At the transition-state theory on HSE06-D3(BJ)//r2SCAN+rVV10 level, the reaction O-H* + Hf(NMe2)4 → O-Hf(NMe2)3* + HNMe2 (Hf(NMe2)4 = tetrakis(dimethylamido)hafnium) at a full inhibitor layer of benzotriazole (bound by benzotriazole + OH* → C6H4N3* + H2O; 4.2 per nm²) on amorphous HfO2 with 6.7 OH per nm² (1.19 nm² cell, gas at 10 Pa) (remark: not checked against measurements; a higher saddle may lie on the way; a surface atom is drawn up, over an unknown barrier; an unconfirmed saddle; one patch of a glass that a learned potential made; with estimated vibrations) shows a log₁₀ of the net reaction rate per surface site (s⁻¹) at 150 °C, side reactions ignored of -38.1, a log₁₀ of the net reaction rate per surface site (s⁻¹) at 250 °C, side reactions ignored of -31.8 and a log₁₀ of the net reaction rate per surface site (s⁻¹) at 350 °C, side reactions ignored of -27.6.
At the transition-state theory on optB88-vdW//r2SCAN+rVV10 level, the reaction Ta(NMe2)5 → Ta(NMe2)4* + NMe2* (Ta(NMe2)5 = pentakis(dimethylamido)tantalum) at a full inhibitor layer of aniline (bound by aniline → C6H6N* + ½ H2; 2.7 per nm²) on clean (110) facet of W (supercell area 1.48 nm², p_gas = 10 Pa) (remark: not checked against measurements; a product has no bond to the surface, and might desorb; with estimated vibrations) shows a log₁₀ of the net reaction rate per surface site (s⁻¹) at 150 °C, side reactions ignored of -25.1, a log₁₀ of the net reaction rate per surface site (s⁻¹) at 250 °C, side reactions ignored of -21.5 and a log₁₀ of the net reaction rate per surface site (s⁻¹) at 350 °C, side reactions ignored of -19.9.
According to transition-state theory on rev-vdW-DF2//r2SCAN+rVV10, the reaction Ru(tmm)(CO)3 → C7H5O3Ru* + H* (by C-H scission; Ru(tmm)(CO)3 = tricarbonyl(trimethylenemethane)ruthenium) at a full inhibitor layer of 1,3-dimethylimidazol-2-ylidene (bound by IMe → C5H7N2* + ½ H2; 3.8 per nm²), less one molecule per cell, on clean (0001) facet of Ru (supercell area 1.57 nm², p_gas = 10 Pa) (remark: not checked against measurements; assumes that the H is carried off; the top may be a constrained point on the way into the layer; with estimated vibrations) has a log₁₀ of the net reaction rate per surface site (s⁻¹) at 150 °C, side reactions ignored of -1.6, a log₁₀ of the net reaction rate per surface site (s⁻¹) at 250 °C, side reactions ignored of -1.5 and a log₁₀ of the net reaction rate per surface site (s⁻¹) at 350 °C, side reactions ignored of -1.5.
At the transition-state theory on ωB97M-V//r2SCAN+rVV10 level, the reaction O-[C3H9Si]* + AlHMe2 → O-AlHMe* + [C3H9Si]Me (AlHMe2 = hydridodimethylaluminium) at a full inhibitor layer of (dimethylamino)trimethylsilane (bound by SiMe3(NMe2) + H* → SiC3H9* + C2H7N; 0.7 per nm²) on methylated a-SiO2 slab modeling SiOCH, bearing 2.8 Si-CH3 groups and 1.4 OH groups per nm² (supercell area 1.45 nm², p_gas = 10 Pa) (remark: not checked against measurements; one patch of a glass that a learned potential made; the slab may have a lower form; with estimated vibrations) shows a log₁₀ of the net reaction rate per surface site (s⁻¹) at 150 °C, side reactions ignored of -9.1, a log₁₀ of the net reaction rate per surface site (s⁻¹) at 250 °C, side reactions ignored of -7.9 and a log₁₀ of the net reaction rate per surface site (s⁻¹) at 350 °C, side reactions ignored of -7.0.
According to transition-state theory on r2SCAN+rVV10, the reaction Ru(acac)(CO)2* + H2 → RuH(CO)2* + Hacac on TiN(111), with a full layer of O in the places of the next N, and H on one O in three, carrying the product of O-H* + Ru(acac)2(CO)2 → O-Ru(acac)(CO)2* + Hacac (supercell area 1.62 nm², p_gas = 10 Pa) (remark: not checked against measurements; the precursor's own reaction is doubtful) has a log₁₀ of the net reaction rate per surface site (s⁻¹) at 150 °C, side reactions ignored of -11.1, a log₁₀ of the net reaction rate per surface site (s⁻¹) at 250 °C, side reactions ignored of -8.5, a log₁₀ of the net reaction rate per surface site (s⁻¹) at 350 °C, side reactions ignored of -6.7 and a log₁₀ of the net reaction rate per surface site (s⁻¹) at 450 °C, side reactions ignored of -5.4.
According to transition-state theory on rev-vdW-DF2//r2SCAN+rVV10, the reaction [C6H6N]* + Ru(acac)2(CO)2 → acac* + [C6H6N]Ru(acac)(CO)2 (Ru(acac)2(CO)2 = bis(acetylacetonato)dicarbonylruthenium) at a full inhibitor layer of aniline (bound by aniline → C6H6N* + ½ H2; 5.4 per nm²) on bare Cu(111) (1.48 nm² cell, gas at 10 Pa) (remark: not checked against measurements; a surface atom is drawn up, over an unknown barrier; from a constrained structure, not a true saddle; the final products' energy is unknown; with estimated vibrations) has a log₁₀ of the net reaction rate per surface site (s⁻¹) at 150 °C, side reactions ignored of -32.8, a log₁₀ of the net reaction rate per surface site (s⁻¹) at 250 °C, side reactions ignored of -27.0 and a log₁₀ of the net reaction rate per surface site (s⁻¹) at 350 °C, side reactions ignored of -22.9.